{"formula": "β-gallium(II) sulfide", "sg": "P6₃/mmc, no. 194", "xc": "DD-RSH-CAM with spin-orbit coupling", "calculated DD-RSH-CAM minimum direct gap minus fundamental gap [eV]": 0.44}